Calculated properties

## SnHgAs2 (I-42d), Sb_Sn center, site fraction 1/8
hybrid DFT (HSE06) results
energy of substitution: 1.08 eV

## Rh6BaGe4 (P-6m2), neutral Ba_Rh center (5-fold site), periodic cell with 33 atoms
DFT (PBEsol) results
near-Fermi-level density of states (DOS, window half-width ≈ 0.4 eV): 0.441 states/eV per atom